## In vacancy near the Al2O3/InP(001) interface with In termination, d = 0.2 Å from interface 1 on the InP side, upper InP (001) face with cation termination contacting Al2O3, 3×O + 2×P coordination
HISS results
remark: one site in one model; a metastable level in HSE06; includes a wider rearrangement of the stack; not converged with the cell's size; the same calculation in HSE06 missed its lab check
0/-1 CTL relative to the InP VBM: 1.35 eV